Compound	Space group	Method	Calculated electronic band gap [eV]
B3SeS2	C2/m	HSE06	3.6